{"formula": "ZrO2:Gd (Pca2₁, 6.25% cation-site substitution, 1.56% of O sites vacant for charge balance)", "case": "(001) film at -1% biaxial strain, one quasi-random Zr30Gd2O63 cell, single domain, axis 1 the long one and 3 along the polarization as counted from fluorite", "xc": "DFT-PBEsol", "remark": "not checked against measurements; functionals disagree widely", "effective thin-film piezoelectric coefficient d33,f (substrate-clamped, along the surface normal) [pm/V]": -2.06}
{"formula": "single Cu adatom at an A-type step on Cu(111) with Ag in every other edge site", "xc": "DFT-PBEsol", "remark": "the added element's arrangement is assumed", "energy at the lower step edge relative to the terrace [eV]": -0.594}
{"formula": "gas-phase dissociative ionization e⁻ + IrCp(CO)(NMe3) → Ir(CO)(NMe3) + Cp⁺ + 2 e⁻", "xc": "ωB97M-V//ωB97X-D3(BJ)", "remark": "not checked against measurements", "thermochemical threshold at 0 K [eV]": 11.34}
{"formula": "antimony-doped SiGe (F-43m) with a dopant concentration of 7.3×10²⁰ atoms/cm³ (3.12% of the germanium replaced)", "case": "ordered alloy, periodic array of neutral dopants, at the undoped r2SCAN lattice, no spin-orbit coupling", "xc": "HSE06 on r2SCAN geometries", "remark": "not checked against measurements", "Ω_cell × rms electron–dopant matrix element M_kk′ for k and k′ 0.57 Å⁻¹ apart at 0.04 eV from the band edge [eV Å³]": 3}